First-principles data

Ba4Ca8H21F3 in P321 | HSE06 | computed band-gap energy 4.16 eV
Ga2MgSiAs4 in I-42m, No. 121 | G0W0 with spin-orbit coupling | computed band-gap energy 1.71 eV
Cs2SiSe4 in C2/m, No. 12 | HSEsol | computed band-gap energy 2.93 eV
LiCa9PbCuNi4Si8O32 in P1 | r2SCAN | computed band-gap energy 0.31 eV
MoNb2BaO6 in Cmcm, No. 63 | r2SCAN | computed band-gap energy 1.45 eV
Ga3Ni8LiO16 in C2, No. 5 | r2SCAN | computed band-gap energy 0.00 eV
Ta7Ni3O20 in P-1, No. 2 | r2SCAN | computed band-gap energy 0.60 eV
Hf5Mg2O12 in P-1, No. 2 | HSE06 | computed band-gap energy 6.35 eV